First-principles data

1. α-cristobalite SiO2(101) with an F coverage of 4.9 nm⁻², ligand transfer F* + Hacac → acac* + HF, which hands acac to a top Si atom (originally bonded to 3 O and 1 F), 1.63 nm² supercell: ωB97M-V//r²SCAN+rVV10 with a CCSD(T) cluster correction (remark: r2SCAN+rVV10 missed its lab check on barriers; the product has a lower form) overall barrier height with desorption, max(Ej − Ei) for state j after state i 1.38 eV
2. chlorinated m-HfO2(-111) with 9.2 Cl/nm², ligand transfer Cl* + Zn(C2H5)2 → C2H5* + ZnCl(C2H5), which hands C2H5 to a top Hf atom (originally bonded to 4 O and 3 Cl), 1.31 nm² supercell: r²SCAN+rVV10 (remark: this method missed its lab check on barriers; a lower path may exist; includes the strain of a crowded layer; the product has a lower form; the products lie above the transition state; the saddle covers only part of the step) overall barrier height with desorption, max(Ej − Ei) for state j after state i 1.42 eV
3. Si(100)-(2×1), with one H on each dimer atom, etch step (*O)(*Si)(*SiH)SiF + HF(g) + H2O(g) → (*Si)(*SiH)SiF2···*OH + H2O(g) (HF adding across the Si-O back bond, with H2O as the proton's relay; O inserted in one of its back bonds), 1.18 nm² cell: rev-vdW-DF2//r²SCAN+rVV10 (remark: r2SCAN+rVV10 missed its lab check on barriers; a better way to the gas may need less) overall barrier height (greatest energy of any state above any preceding one, desorption steps included) 1.20 eV